* strontium yttrium sulfide Sr2YS3 (Immm, No. 71): r2SCAN+rVV10 formation enthalpy -2.4 eV atom⁻¹